compound & system & functional & reactant Pd-O distance to the leaving group [angstrom] & total Wiberg-Mayer bond index to the leaving ligand & Bader fragment charge of the leaving ligand before dissociation [e] & electronic bond dissociation energy without fragment relaxation [kJ/mol] \\
\hline
the gas-phase reaction Pd(allyl)(hfac) → Pd(allyl) + hfac & hfac: hexafluoroacetylacetonato & PBE0-D3(BJ) & 2.074 & 0.52 & -0.70 & 480 \\